DFT results

formula	system	functional	remark	quadrupole coupling C_Q of ⁷¹Ga [MHz]	field-gradient asymmetry η
amorphous InGaZnO4 cooled from the melt at 3 K/ps	Ga atom (bonded to 4 O; 2.40 Å from the defect) at interstitial H (charge +1; as a hydroxyl; nearest metals Ga at 2.4 Å, In at 2.6 Å, Zn at 2.7 Å, Zn at 2.7 Å and Ga at 2.9 Å)	r²SCAN	such values missed their lab check; a learned potential made the glass; the sign means little, as η is near 1	-18.1	0.90